{"compound": "Hf₅K₄O₁₂", "space_group": "P-3m1, #164", "method": "r2SCAN+rVV10", "D_calc [g cm⁻³]": 6.91, "energy relative to the most stable decomposition products [meV atom⁻¹]": -22, "atomization energy per atom [eV atom⁻¹]": 6.68}
{"compound": "Sc4MgAg3", "space_group": "Pmmm", "method": "r²SCAN", "D_calc [g cm⁻³]": 5.32, "energy relative to the most stable decomposition products [meV atom⁻¹]": 10, "atomization energy per atom [eV atom⁻¹]": 3.51, "total DOS at the Fermi energy [per eV per atom]": 0.79}